First-principles data

* Ga5N2PAs2 [Cm]: DFT (PBE) E_f -0.21 eV/atom
* C40 NbGe₂: DFT (PBEsol) E_f -0.46 eV/atom [measured: formation enthalpy = -87.1 kJ/mol (hexagonal, 298 K, derived from disproportionation temperature and thermodynamic data)]
* rutile CrO₂ [#136]: vdW-DF-cx (remark: doubtful: it includes the strain energy of another functional's geometry) E_f -2.14 eV/atom [measured: formation enthalpy = -596.6 kJ/mol (298 K)]
* tetragonal NaAgSc₂Te₄ [#123]: DFT-LDA E_f -0.89 eV/atom
* tetragonal Ga₂BiSe₄ [#126]: DFT (r2SCAN) E_f -0.64 eV/atom
* monoclinic Na₂H₈AsPO₁₀ [#6]: DFT (PBE) (remark: doubtful: it includes the strain energy of another functional's geometry) E_f -1.40 eV/atom
* Ga2AlAsSb2 [Imm2]: LAK (remark: doubtful: it includes the strain energy of another functional's geometry) E_f -0.31 eV/atom
* monoclinic PbSi₃C₃Sn [#6]: AM05 (remark: doubtful: it includes the strain energy of another functional's geometry) E_f 0.30 eV/atom
* Ge3SnSi2N8 [Pm]: DFT (PBEsol) (remark: doubtful) E_f -0.37 eV/atom
* Ti2HfCN2 [Imm2]: PET-OMat-S (machine-learned potential) E_f -1.51 eV/atom
* tetragonal HfZrGe₂O₈ [#82]: DFT (r2SCAN) E_f -2.82 eV/atom
* c-BAs: PET-MAD-S 1.6 (machine-learned potential) E_f -0.10 eV/atom